Calculated properties

rhombohedral GeSb2Se4 (R-3m, No. 166), under 0.5 GPa pressure / r²SCAN+rVV10 / lowest optical-branch frequency at the BZ center (negative for an imaginary mode): 21.25 cm^-1
monoclinic ZrPtS3Se (Cm, No. 8) / optB86b-vdW (remark: doubtful: it includes the strain energy of another functional's geometry) / E_form: -1.0 eV/atom
monoclinic AlScN2 (aluminum scandium nitride) (C2/m, No. 12) / r²SCAN+SOC / volume: 10 A^3/atom
tetragonal Nb-Zr-Zn compound NbZr4Zn3 (P4/mmm, No. 123) / PBEsol / elastic tensor component C33: 138.4 GPa / elastic tensor component C44: 64.80 GPa / polycrystalline Poisson's ratio ν (Hill average): 0.339 / longitudinal acoustic velocity (polycrystalline average): 4.836 km s⁻¹ / aggregate shear-wave velocity VS: 2.386 km s⁻¹ / Debye temperature derived from elastic moduli: 302.3 K
cubic Mg-Y-Ag compound MgYAg2 (Fm-3m, No. 225) / PBEsol / density of states within about 0.2 eV of the Fermi energy: 0.747 states/eV per atom / mean Fermi velocity ⟨vF⟩: 4.979 10⁵ m/s / ħω_p (directional average): 5.328 eV / bulk resistivity × MFP, directional mean: 10.60 10⁻¹⁶ Ω m²
HgSnSe (Cmme), -1% biaxial strain in the (001) plane / LDA / density of states within about 0.2 eV of the Fermi energy: 0.151 states/eV per atom / energy relative to the unstrained structure: 2.242 meV per atom / average in-plane normal stress (+ tensile, − compressive): -1.472 GPa
rhombohedral Pb5S3Se2 (R-3m, No. 166) / PBEsol / bulk modulus B0: 57 GPa
triclinic Sc2TeSe3 (P1, No. 1), biaxial ε∥ = -1.5%, (010) plane / optB88-vdW (remark: doubtful: the gap is so narrow that the bands may be crossed or inverted) / computed minimum direct band gap: 0.437 eV
tetragonal Nb-W compound Nb7W (I4/mmm, No. 139) / PBEsol / ρ(300 K): 16 μΩ-cm
hexagonal Zr2N2Se (P6_3/mmc, No. 194), biaxial ε∥ = -0.5%, (0001) plane / PBEsol / volume: 15 A^3/atom
calcite-type NaNO3 / r2SCAN / E_form: -1.0 eV/atom [expt.: formation enthalpy = -466.5 kJ/mol (298 K)]
tetragonal Hf3Si2 (hafnium silicide) (P4/mbm, No. 127), biaxial ε∥ = -0.5%, (001) plane / HSE06 / density of states within about 0.2 eV of the Fermi energy: 0.464 states/eV per atom / energy relative to the unstrained structure: 0.897 meV per atom / average in-plane normal stress (+ tensile, − compressive): -1.644 GPa